First-principles data

1. full-Heusler NbFe2Al (Fm-3m): GGA-PBE formation energy from the elements -0.4 eV/atom
2. palladium selenide (PdSe2) (Pa-3): GGA-PBE (remark: doubtful: it includes the strain energy of another functional's geometry) formation energy from the elements -0.2 eV/atom